Computed values

Calculations on a free-standing (111) slab of polar orthorhombic (Pca21) ZrO2 with 5 cation layers (c-axis polarization, 1 NH3 added to each side of the slab, in-plane cell area 46 Å²) with r²SCAN+rVV10 (remark: not checked against measurements; includes the effect of the field from its faces' net charge) yield an excess stress per face along the cell's 7.17 Å edge (positive if tensile) of 1.94 N/m, an excess stress per face perpendicular to the cell's 7.17 Å edge (positive if tensile) of 1.42 N/m and a magnitude of the shear excess stress per face along the cell's 7.17 Å edge of 0.30 N/m.